DFT results

vacuum-separated HfO$_{2}$ (011) slab containing 8 cation layers and constructed from the monoclinic structure (space group P21/c), with 5 adsorbed H$_{2}$O per face in a 37 Å² surface unit cell | LDA on r²SCAN+rVV10 geometries (remark: the same calculation in r2SCAN+rVV10 missed its lab check) | surface formation energy (mean of both faces, relative to the crystal and free H2O at 0 K) -1.41 J m-2 | adsorption energy per H$_{2}$O relative to the bare film (negative if favorable) -1.510 eV
Pca2_1 ZrO$_{2}$ (010) slab in vacuum (6 cation layers), unpassivated film, in-plane lattice biaxially strained by -3%, c is the polar axis | LDA on r²SCAN+rVV10 geometries (remark: not checked against measurements) | surface formation energy (mean of both faces, relative to the equally strained crystal) 2.16 J m-2 | formation energy from unstrained monoclinic (P21/c) bulk 632.6 meV per cation | bulk energy difference ΔE (equally strained parent crystal minus unstrained monoclinic P21/c) 65.0 meV per cation | abs. face-to-face vacuum-level offset 0.03 eV
vacuum-separated Hf$_{0.5}$Zr$_{0.5}$O$_{2}$ (010) slab containing 6 cation layers and constructed from the monoclinic structure (space group P21/c), alternating Hf and Zr planes, 1 × (2 N substituted for 3 O) per 27 Å² cell on each surface | PBEsol on r²SCAN+rVV10 geometries (remark: not checked against measurements) | surface formation energy (mean of both faces, relative to the crystal and free NH3 and H2O at 0 K) 4.66 J m-2 | E − E$_{ref}$ (ref.: bulk monoclinic P21/c with isolated NH$_{3}$ and H$_{2}$O at 0 K) 1286.7 meV per cation | reaction energy ΔE of the bare slab with NH$_{3}$, giving off H$_{2}$O, per 3 O removed and 2 N incorporated (ΔE < 0 favourable) 5.406 eV | abs. face-to-face vacuum-level offset 1.91 eV